Computed values

Formula, Symmetry, Theory, Remark, Result
Sc₂Ir₆C, #225, r²SCAN, -, elastic stiffness C11 452 GPa; elastic stiffness C12 193 GPa; elastic stiffness C44 169 GPa
K₂ZrGe₂O₇, #15, r²SCAN, -, elastic stiffness C46 2.9 GPa
Ti₃AuH₃, #223, r²SCAN, -, elastic stiffness C11 300 GPa; elastic stiffness C12 76.5 GPa; elastic stiffness C44 67.0 GPa
Cd₂SiO₄, #70, r²SCAN, -, elastic stiffness C44 24.4 GPa; elastic stiffness C55 56.5 GPa; elastic stiffness C66 42.4 GPa
KSrVO₄, #19, r²SCAN, -, elastic stiffness C11 112 GPa; elastic stiffness C12 32.2 GPa; elastic stiffness C13 42.1 GPa; elastic stiffness C22 117 GPa; elastic stiffness C23 38.1 GPa; elastic stiffness C33 119 GPa
Ag₃Ni(PO₄)₂, #12, r²SCAN+U, elastically unstable, elastic stiffness C44 5.2 GPa; elastic stiffness C55 25.4 GPa; elastic stiffness C66 11.3 GPa; elastic stiffness C15 6.6 GPa; elastic stiffness C25 -6.7 GPa; elastic stiffness C35 -5.0 GPa
SrNiGa₆, #123, r²SCAN, -, elastic stiffness C11 138 GPa; elastic stiffness C12 32.4 GPa; elastic stiffness C13 50.5 GPa; elastic stiffness C33 143 GPa; elastic stiffness C44 36.5 GPa; elastic stiffness C66 36.9 GPa
Mg₃Fe₃(PO₄)₄, #1, r²SCAN+U, -, elastic stiffness C24 1.7 GPa; elastic stiffness C25 -0.7 GPa; elastic stiffness C26 13.1 GPa; elastic stiffness C34 -0.9 GPa; elastic stiffness C35 -3.6 GPa; elastic stiffness C36 -7.4 GPa